Simulation summary

hybrid DFT (HSE06) gives a nanosheet of monoclinic Bi2 Sb2 Se1 Te5 [No. 10] (2-layer slab) an electron affinity (EA) of 4.38 eV. DFT (PBEsol) gives the monoclinic N2 O1 Ti2(010) surface [No. 9] (thickness t = 7.7 Å) an electron affinity (EA) of 4.61 eV. DFT (PBEsol) predicts that the hexagonal lanthanum(III) oxide(001) surface [No. 164] (thickness t = 12.1 Å) has an electron affinity (EA) of 1.54 eV. Experimentally, La2O3 (P-3m1) has an electron affinity of 1.9 eV. HSE03 gives the γ-aluminium hydride(010) surface (thickness t = 3.7 Å) an electron affinity (EA) of 2.66 eV. MS2 gives the trigonal Al1 Ga1 P2(11-20) surface [No. 156] (thickness t = 7.8 Å) an electron affinity (EA) of 3.85 eV. DFT (r2SCAN) predicts that the tetragonal cadmium monoxide(001) surface [No. 136] (thickness t = 7.2 Å) has an electron affinity (EA) of 5.03 eV. DFT (PBEsol) gives the ferroelectric sodium nitrite(100) surface (thickness t = 5.3 Å) an electron affinity (EA) of 3.12 eV. DFT (PBEsol) gives the (11-20) surface of CdHgTe2 [P3m1] (11.5 Å film) an electron affinity (EA) of 4.22 eV. HSE06@PBE predicts that a sheet of Ta2Se5 [Pmmn] (2 layers) has an electron affinity (EA) of 5.07 eV. WC predicts that the (11-20) surface of CaBe2As2 [P-3m1] (5.8 Å film) has an electron affinity (EA) of 3.11 eV. DFT-LDA gives a sheet of WSSe [P-3m1] (3 layers) (remark: doubtful) an electron affinity (EA) of 4.51 eV. DFT-LDA gives a film with its surfaces parallel to the (11-20) planes of Al1 Ga1 N2 (thickness: approx. 8 Å) an electron affinity (EA) of 3.76 eV.